DFT results

## NaLiB2O4 (R3)
r2SCAN+rVV10 results
shear modulus of elasticity: 24 GPa
elastic modulus (E): 63 GPa

## EuPtSi (Pnma)
r2SCAN meta-GGA results
shear modulus of elasticity: 42 GPa
elastic modulus (E): 111 GPa